{"compound": "CaCo3Rh3As4", "space_group": "P-6m2", "method": "DFT (r2SCAN)", "mean Bader basin volume V_Bader of Ca [Å³]": 12.1, "mean Bader basin volume V_Bader of Co [Å³]": 11.7, "mean Bader basin volume V_Bader of Rh [Å³]": 15.7, "mean Bader basin volume V_Bader of As [Å³]": 16.4}
{"compound": "Nb3CrGa2C2", "space_group": "P3m1", "method": "DFT (r2SCAN)", "color coordinate L*": 76, "CIE a*": 0.00, "b* coordinate in CIELAB colour space": 1, "C* (CIELAB color)": 1}
{"compound": "Mn2Fe3Cr(PO4)6", "space_group": "P1", "method": "hybrid DFT (HSE06)", "largest sphere-integrated Mn moment magnitude [μ_B]": 4.28, "largest sphere-integrated Fe moment magnitude [μ_B]": 4.02, "largest sphere-integrated Cr moment magnitude [μ_B]": 1.73, "largest sphere-integrated O moment magnitude [μ_B]": 0.10}
{"compound": "SrCu4F12", "space_group": "Im-3", "method": "DFT (r2SCAN)", "interband ε2 at 0.5 eV": 0.58, "interband ε2 at 0.75 eV": 0.30, "interband ε2 at 1 eV": 0.19, "interband ε2 at 1.25 eV": 0.64, "interband ε2 at 1.5 eV": 3.4, "interband ε2 at 2 eV": 1.7}